Calculated properties

At the PET-MAD-S 1.6 (machine-learned potential) level, In3AlGa2P3Sb3 [P31c, #159] shows a polycrystalline longitudinal elastic wave velocity v_l of 4.424 km/s, an aggregate shear-wave velocity V_S of 2.469 km/s and a Θ_D (elastic) of 271.8 K.